Within HISS, a vanadium-on-uranium substitution in tetragonal USiS (P4/nmm) (1 out of 8) is found to have a total spin magnetic moment of the cell of 15.06 Bohr magnetons and a max. atomic spin moment m$_{s}$ of 1.897 Bohr magnetons. Te substituting for Br (2-fold site) in Rb2NaScBr6 (I4/m) (1 in 30) was studied in r2SCAN+rVV10, where its total spin magnetic moment of the cell equals 1 Bohr magnetons and its max. atomic spin moment m$_{s}$ equals 0.522 Bohr magnetons. A palladium-on-mercury substitution in stannite-type Cu$_{2}$HgGeS$_{4}$ (1 out of 4) was studied in r2SCANh (remark: doubtful), where its total spin magnetic moment of the cell equals 2 Bohr magnetons and its max. atomic spin moment m$_{s}$ equals 0.764 Bohr magnetons. Within PBEsol, a neutral P vacancy in CrPO5 (Cc) (28-atom cell) is found to have a total spin magnetic moment of the cell of 1 Bohr magnetons and a max. atomic spin moment m$_{s}$ of 0.217 Bohr magnetons.